PBEsol run on orthorhombic calcium tin sulfide (Ca₂SnS₄) (Pbam), (100) surface plane, 7.0 Å thick film finished: electron affinity (EA) = 4.4 eV